r²SCAN gives cubic TiSi2 (titanium disilicide) in Fm-3m, No. 225 a net moment of 0.2 μB per atom.